Simulation summary

gamma-indium monoselenide, Si dopant on a Se site (SiSe), 3a site, CN = 3 (In), d_avg = 2.65 Å by r²SCAN+rVV10 with HSE06 band edges (remark: a further charge may be stable) → upper limit of the stable charge-state range 0.00 e, lowest stable charge state q -1 e
bare Ru(0001), reaction Ru(acac)2(CO)2 → C12H13O6Ru* + H* (by C-H scission; Ru(acac)2(CO)2 = bis(acetylacetonato)dicarbonylruthenium), 1.57 nm² cell, gas at 10 Pa by transition-state theory on r²SCAN+rVV10 (remark: this method missed its lab check on sticking probabilities; the adsorbed molecule has a nearly broken bond; with estimated vibrations) → Arrhenius activation energy Ea with the adsorbed state as initial state, T = 250 °C 0.68 eV, lg(A/s⁻¹) for the forward reaction of the adsorbed reactant, T = 250 °C 12.0, decadic logarithm of the rate coefficient in s⁻¹ for reaction out of the adsorbed state at 250 °C 5.5
superlattice of alternating (001) layers of perovskite SrTiO3 and SrHfO3, period of 1 + 1 cation planes, relaxed to zero stress by r²SCAN+rVV10 (remark: not checked against measurements) → formation energy relative to 0.5 perovskite SrTiO3 + 0.5 perovskite SrHfO3 58.3 meV per formula unit
bare TiSi2(001) in the C54 phase, reaction HfCp2Cl2 → Hf(C5H5)Cl2* + C5H5* (with further changes of bonds; HfCp2Cl2 = dichlorobis(cyclopentadienyl)hafnium), cell footprint 1.57 nm² by RPBE//r²SCAN+rVV10 (remark: not checked against measurements; other bonds change too; the slab has a lower form) → energy of the adsorbed products relative to the separated reactants -0.74 eV